DFT results

We ran DFT-r2SCAN on CrTiSiC3 (space group P3m1) (on the lattice of WTiSiC3) and found that its single-crystal elastic constant C13 is 70.65 GPa, its single-crystal elastic constant C33 is 288.3 GPa, its single-crystal elastic constant C44 is 14.51 GPa, its largest atomic spin magnetic moment is 1.971 Bohr magnetons and its VRH Poisson's ratio is 0.351.
When C$_{6}$H$_{18}$Cr$_{2}$N$_{12}$ (space group No. 148) (pressurized to 4 GPa) is calculated with r2SCAN+rVV10, the lattice parameter a is 10.62 Å, the cell length c is 10.12 Å, the mass per unit volume is 1.823 g/cm^3, the mean nearest-neighbour (NN) spacing is 1.118 Å, the shortest Cr–neighbor distance in the first coordination shell is 2.016 Å and the d$_{max}$ from Cr to its first coordination shell is 2.061 Å.
We ran DFT (LDA) on FeAgO$_{4}$ (space group No. 82) (+1.6% biaxial strain parallel to (100), zero out-of-plane strain) and found that its near-Fermi-level density of states (DOS, window half-width ≈ 0.2 eV) is 0.638 states/eV per atom, its spin polarization near the Fermi level is 64.17 % and its largest atomic spin magnetic moment is 0.613 Bohr magnetons.
We ran PBEsol+D3(BJ) on Ba$_{2}$CuCd$_{4}$Al$_{3}$ (space group No. 115) and found that its near-Fermi-level density of states (DOS, window half-width ≈ 0.2 eV) is 0.493 states/eV per atom.